Calculations on Al2C (space group P-3m1) with HISS yield a calculated bandgap energy of 0.00 eV.
Calculations on LiZn2ScSe4 (space group I-42m) with optB88-vdW yield a calculated bandgap energy of 2.04 eV.
With GAM, we obtain for MgZnAl (space group F-43m) a c44 of 28.58 GPa, a direction-averaged ω_p of 7.335 eV, a ⟨ρλ⟩ (orientational average) of 10.44 10⁻¹⁶ Ω m², a VRH Poisson's ratio of 0.317, a longitudinal sound speed in the polycrystalline material of 5.138 km/s and a transverse elastic wave velocity in the polycrystal of 2.659 km/s.
With GGA-PBEsol, we obtain for KSbF6 (potassium hexafluoroantimonate(V)) (space group Fm-3m) a K_0 of 16 GPa.
Calculations on Hg2Zn4TeSSe4 (space group C2) (+1.2% shear strain between [100] and [010]) with Stillinger-Weber (force field) (remark: without LO-TO splitting) yield a highest-frequency Γ mode without LO–TO splitting of 410 1/cm.
With PET-OMat-S (machine-learned potential), we obtain for Cd8SeTe7 (space group P-4m2) a K_0 of 35 GPa.
With SevenNet-0 (machine-learned potential), we obtain for ReNi2 (space group Cmcm) a lowest zone-centre optic mode frequency (negative when imaginary) of 86.51 1/cm.
Calculations on EuCuGe3 (space group I4mm) with MACE-MPA-0 (machine-learned potential) yield a lowest zone-centre optic mode frequency (negative when imaginary) of 60.91 1/cm.
With DFT-LDA, we obtain for YScAgIn (space group F-43m) a density of electronic states g(E) within roughly 0.2 eV on either side of the Fermi level of 0.978 states/eV per atom and a Fermi-surface average of v_F of 2.106 10⁵ m/s.
Calculations on Mn6N (space group P-31m) (+1.6% isotropic strain within the (0001) plane) with GGA-PBEsol (remark: without LO-TO splitting) yield a highest-frequency Γ mode without LO–TO splitting of 674 1/cm.
Calculations on Ti6Nb2Pd3Pt (space group I4mm) with GGA-PBEsol yield a volume of 15.7 Å3/atom.
With GGA-PBEsol, we obtain for Ta5Ni2 (space group I4/mmm) (remark: without LO-TO splitting) a highest-frequency Γ mode without LO–TO splitting of 219 1/cm.